PET-MAD-S 1.6 (machine-learned potential) predicts that In₃NP₂ (No. 156) has a Hill-averaged shear modulus G_H of 34.11 GPa, an E_Hill of 89.53 GPa, an elastic stiffness c11 of 129.9 GPa, an elastic stiffness c12 of 54.38 GPa, an elastic stiffness c13 of 47.74 GPa and an elastic stiffness c33 of 158.2 GPa.